crystal & symmetry & method & E_form [eV per atom] \\
\hline
RbCuGe2 & No. 131 & rSCAN & 0.46 \\
C10H8BF2N2 & No. 2 & rVV10 & -0.43 \\